DFT results

Compound & Symmetry & Functional & Absorption cross section per unit volume of a small sphere in water from 400 to 700 nm [μm²/μm³] & Absorption cross section per unit volume of a small sphere in water from 700 to 1350 nm [μm²/μm³] \\
\hline
Mg$_{2}$Rh$_{3}$In & Cmmm & DFT-r2SCAN & 22 & 7.2 \\
BaLa$_{3}$Au$_{4}$ & Pm & DFT-r2SCAN & 30 & 5.7 \\
Nb$_{12}$RhSn$_{3}$ & Pmmm & DFT-r2SCAN & 12 & 3.3 \\
zirconium trichloride (ZrCl$_{3}$) & P6$_{3}$/mcm & r2SCAN+rVV10 & 11 & 11 \\
Ti$_{6}$GeSi$_{2}$ & P$\bar{6}$2m & DFT-r2SCAN & 15 & 3.9 \\
Nb5Ga2Ge & I4/mcm & DFT-r2SCAN & 12 & 4.5 \\
ordered UGa$_{1.5}$Al$_{0.5}$ & P6$_{3}$/mmc & DFT-r2SCAN & 11 & 3.9 \\
Mg$_{3}$AuGa$_{3}$ & C2/m & DFT-r2SCAN & 11 & 3.7 \\
Ta$_{2}$Tc & I4/mmm & DFT-r2SCAN & 7.6 & 5.2 \\
MgZr$_{2}$Se$_{4}$ & P2/m & DFT-r2SCAN & 14 & 16 \\
La$_{8}$AsTe$_{4}$S$_{3}$ & R$\bar{3}$m & r2SCAN+rVV10 & 16 & 19 \\
Au$_{3}$InSn & Pmmn & DFT-r2SCAN & 15 & 2.4 \\
Ti$_{4}$Mn$_{3}$Ga & P4/mmm & DFT-r2SCAN & 9.2 & 3.6 \\
BaIrCuGa$_{2}$ & P4/mmm & DFT-r2SCAN & 8.9 & 2.7 \\
HfTi2Zn & P4/mmm & DFT-r2SCAN & 15 & 4.3 \\
Pd5Sb2 & P63cm & DFT-r2SCAN & 21 & 4.9 \\
SrRhZnGa & R3m & DFT-r2SCAN & 27 & 5.6 \\
ordered HgTe$_{0.5}$Se$_{0.5}$ & I$\bar{4}$2d & r2SCAN+rVV10 & 13 & 2.8 \\
Sc$_{6}$C$_{2}$NS$_{3}$ & C2/m & DFT-r2SCAN & 9.5 & 9.0 \\
YAgAu$_{2}$Ga$_{2}$ & P$\bar{3}$m1 & DFT-r2SCAN & 25 & 4.4 \\
Ru2GaGe & Fm-3m & DFT-r2SCAN & 13 & 12 \\
nickel monoboride (NiB) & P2$_{1}$2$_{1}$2$_{1}$ & DFT-r2SCAN & 18 & 5.6 \\
ZrTi3Sb2As2 & P3m1 & DFT-r2SCAN & 13 & 5.6 \\
Mg$_{2}$TaIr$_{3}$ & Cmmm & DFT-r2SCAN & 12 & 4.7 \\
SrMg$_{2}$ZnIn$_{4}$ & R$\bar{3}$m & DFT-r2SCAN & 8.7 & 2.1 \\
Ta$_{2}$RhAu & P4mm & DFT-r2SCAN & 8.9 & 4.6 \\
Cu$_{4}$ZnAl$_{3}$ & Pmma & DFT-r2SCAN & 8.5 & 4.3 \\
CaYRh$_{4}$Ge$_{4}$ & P4/mmm & DFT-r2SCAN & 19 & 6.1 \\
Ag$_{5}$S$_{2}$F & Cm & DFT-r2SCAN & 12 & 4.9 \\
Mg$_{5}$AuIn$_{4}$ & P4/mmm & DFT-r2SCAN & 7.2 & 1.5 \\
InSn4Bi & C2/m & DFT-r2SCAN & 6.2 & 2.1 \\
Pt4Zn4Ga3 & Immm & DFT-r2SCAN & 17 & 6.1 \\